Task: estimate the PET-OMAD-S (machine-learned potential) result for Al2In4P3Sb3 in No. 146.
Answer: elastic constant C44 18.88 GPa, highest zone-centre vibration of the computed cell 348.4 cm⁻¹, Poisson's ratio (Hill average) 0.323, Vickers hardness (empirical estimate) 3.274 GPa, longitudinal speed of sound in a polycrystal 4.130 km/s and transverse speed of sound in a polycrystal 2.114 km/s

Q: What does SevenNet-l3i5+D3(BJ) (machine-learned potential) give for AlGa6N7 in No. 119?
A: The elastic constant C44 is 139.2 GPa, the Poisson's ratio (Hill average) is 0.282 and the Vickers hardness (empirical estimate) is 13.94 GPa.

Q: What does MACE-MPA-0 (machine-learned potential) give for IrNi7Pt4 in No. 164?
A: The elastic constant C44 is 87.73 GPa and the Poisson's ratio (Hill average) is 0.315.

Task: estimate the DFT-PBEsol result for AlF6NaTl2 in No. 225.
Answer: elastic constant C44 20.05 GPa, Poisson's ratio (Hill average) 0.323, longitudinal speed of sound in a polycrystal 3.415 km/s, transverse speed of sound in a polycrystal 1.747 km/s and elastic Debye temperature 239.8 K

Q: What does PET-OMat-S+D3(BJ) (machine-learned potential) give for HgZn2S3 in P3m1?
A: The elastic constant C44 is 24.17 GPa, the Poisson's ratio (Hill average) is 0.331, the longitudinal speed of sound in a polycrystal is 4.308 km/s, the transverse speed of sound in a polycrystal is 2.167 km/s and the elastic Debye temperature is 260.4 K.

Q: What does PET-OMat-S (machine-learned potential) give for Al2Ir2La in No. 129?
A: The elastic constant C44 is 30.16 GPa, the Poisson's ratio (Hill average) is 0.374, the longitudinal speed of sound in a polycrystal is 4.154 km/s, the transverse speed of sound in a polycrystal is 1.865 km/s and the elastic Debye temperature is 234.1 K.

Task: estimate the MACE-MPA-0 (machine-learned potential) result for Y6MoO12 in R-3.
Answer: elastic constant C44 67.15 GPa and Poisson's ratio (Hill average) 0.306

Q: What does PET-OMat-S (machine-learned potential) give for AgCuSb in No. 129?
A: The elastic constant C44 is 15.42 GPa, the Poisson's ratio (Hill average) is 0.378, the longitudinal speed of sound in a polycrystal is 3.623 km/s, the transverse speed of sound in a polycrystal is 1.603 km/s and the elastic Debye temperature is 201.6 K.

Q: What does PET-OMat-S (machine-learned potential) give for Ir4Ru5 in I4/mmm?
A: The elastic constant C44 is 261.5 GPa, the highest zone-centre vibration of the computed cell is 227.8 cm⁻¹, the Poisson's ratio (Hill average) is 0.229, the longitudinal speed of sound in a polycrystal is 5.982 km/s, the transverse speed of sound in a polycrystal is 3.547 km/s and the elastic Debye temperature is 484.2 K.

Task: estimate the MACE-MPA-0 (machine-learned potential) result for AsPdRh in No. 189.
Answer: elastic constant C44 52.17 GPa, Poisson's ratio (Hill average) 0.398, longitudinal speed of sound in a polycrystal 4.816 km/s, transverse speed of sound in a polycrystal 1.986 km/s and elastic Debye temperature 269.9 K

Q: What does GFN1-xTB (tight binding) give for C3Ge4Si in No. 121?
A: The elastic constant C44 is 82.92 GPa, the Poisson's ratio (Hill average) is 0.268, the Vickers hardness (empirical estimate) is 10.26 GPa, the longitudinal speed of sound in a polycrystal is 6.630 km/s, the transverse speed of sound in a polycrystal is 3.734 km/s and the elastic Debye temperature is 500.4 K.

Task: estimate the MACE-MPA-0 (machine-learned potential) result for AuC2SiTa4 in No. 187.
Answer: elastic constant C44 93.09 GPa, Poisson's ratio (Hill average) 0.313, longitudinal speed of sound in a polycrystal 4.787 km/s, transverse speed of sound in a polycrystal 2.498 km/s and elastic Debye temperature 343.1 K

Q: What does PET-OMAD-S (machine-learned potential) give for B2Pd3 in No. 167?
A: The elastic constant C44 is 95.37 GPa, the highest zone-centre vibration of the computed cell is 586.8 cm⁻¹, the Poisson's ratio (Hill average) is 0.357, the longitudinal speed of sound in a polycrystal is 5.568 km/s, the transverse speed of sound in a polycrystal is 2.622 km/s and the elastic Debye temperature is 387.9 K.

Task: estimate the PET-MAD-S 1.6 (machine-learned potential) result for AlCa3Mg2 in No. 123.
Answer: elastic constant C44 33.54 GPa, Poisson's ratio (Hill average) 0.245, longitudinal speed of sound in a polycrystal 5.332 km/s, transverse speed of sound in a polycrystal 3.100 km/s and elastic Debye temperature 331.1 K

Task: estimate the EAM (force field) result for PtAgCu2 in P4/mmm (remark: doubtful: it relaxed to a cell whose proportions differ from the given one's by over 8%).
Answer: elastic constant C44 67.97 GPa, Poisson's ratio (Hill average) 0.338, longitudinal speed of sound in a polycrystal 3.889 km/s, transverse speed of sound in a polycrystal 1.923 km/s and elastic Debye temperature 268.1 K

Q: What does EAM (force field) give for ordered MgZr0.5Ti0.5 in No. 99 (remark: doubtful: it relaxed to a cell whose proportions differ from the given one's by over 8%)?
A: The elastic constant C44 is 41.73 GPa, the Poisson's ratio (Hill average) is 0.328, the longitudinal speed of sound in a polycrystal is 5.426 km/s, the transverse speed of sound in a polycrystal is 2.748 km/s and the elastic Debye temperature is 331.6 K.